Computed values

| Compound | Symmetry | Theory | Calculated minimum direct band gap [eV] |
|---|---|---|---|
| In2PbCl2Br2 | C2/m | SCAN+rVV10 | 2.225 |